Simulation summary

MnCo3Ge2 (space group P-3m1, no. 164) (double counting: fixed, bands: r2scan, kelvin: 600, wavelength: 5000) was studied in r2SCAN+DMFT at 600 K with a fixed double counting, paramagnetic, from the conductivity under 0.5 eV, where its plasma energy of the conductivity under 0.5 eV by DMFT equals 3.48 eV. Within r2SCAN+DMFT at 600 K with a fixed double counting, paramagnetic, from the conductivity under 0.5 eV, Ta2MnB2 (space group P4/mbm, no. 127) is found to have a plasma energy of the conductivity under 0.5 eV by DMFT of 4.12 eV.